DFT results

* Ag3AsSe4 (space group Pmn21): r2SCAN+rVV10 atomic volume 24.6 Å^3/atom